Calculated properties

PBE0-D3(BJ) on r2SCAN+rVV10 geometries run on amorphous fluorinated silicon oxide (SiOF) with 7 at.% fluorine (simulation cell Si₃₆F₈O₆₈), reaction Si-O + H2S → Si-SH + H-O of one molecule with one Si-O bond, one 1.62 Å Si-O bond singled out for a low TS, attacked Si center bearing 1 F and 3 O, outgoing O attached to 2 Si with its other bond 122° from the one that breaks (remark: barely checked against measurements; the glass is a bond-switching model; probably about 0.2 eV too low, to judge by coupled cluster on molecules) finished: TS energy (relative to the isolated molecule and bare glass) = 1.33 eV, ΔE‡ relative to the molecule's lowest minimum beside the bond = 1.38 eV
r2SCAN+rVV10 run on pristine Mo(110) slab, band of the rock of CH3 bonded to three Mo (the higher in wavenumber of 2 such; one mode per cell) at the reacting site after the step AlMe2(OiPr) → AlMe(OiPr)* + Me*, 1.1 nm² surface cell (remark: such values missed their lab check in r2SCAN+rVV10; the product may have lower forms) finished: harm. freq. = 599 cm-1, harmonic vibrational frequency upon H-to-D isotopic substitution = 448 cm-1
ωB97M-V//r2SCAN+rVV10 run on otherwise bare GaAs(111)A-(2 × 2) surface, reaction PH3(g) + Cl* → PH2* + HCl(g) (exchange with a surface group; the molecule's H atom bonds to the surface group's Cl atom, and the rest of the molecule stays on the surface) at a surface Ga atom, neighbouring As site occupied by H, cell area 1.66 nm² (remark: not checked against measurements; the saddle may be that of another motion) finished: activation energy from the adsorbed state = 1.70 eV, ΔE_TS with reactants at infinite separation as reference = 1.04 eV, backward barrier from the adsorbed products = 0.17 eV, effective energy barrier including the desorption step (largest climb from any state to any later state) = 1.94 eV
PBE0-D3(BJ)/SMD//B3LYP-D4 with 12 explicit outer waters run on H⁺ release from aqueous [Pt(C₂H₃O₂)(H₂O)₃]⁺ to form dissolved [Pt(C₂H₃O₂)(OH)(H₂O)₂], ligand, in any protonation state: acetate (remark: the same calculation in ωB97M-V/SMD missed its lab check; the method's mean absolute error on like measurements is 2.2 log units) finished: negative base-10 logarithm of the acid dissociation constant at 25 °C = 0.9